r2SCAN on r2SCAN+rVV10 geometries gives intact adsorbed (benzene)(1,3-cyclohexadiene)ruthenium on OH-terminated α-cristobalite SiO2(101) bearing 4.9 single Si–OH groups per square nanometer (surface concentration Γ = 0.61 nm⁻²) a change in vacuum level on adsorption (after minus before) of -0.50 eV.
r2SCAN on r2SCAN+rVV10 geometries predicts that intact adsorbed SnF4 on hydroxyl-terminated α-Al2O3(0001) at a bridging OH coverage of 15.3 nm⁻² (surface concentration Γ = 0.73 nm⁻²) (remark: at best metastable, as a reacted form is lower; a bond of the surface opens) has a change in vacuum level on adsorption (after minus before) of 1.99 eV.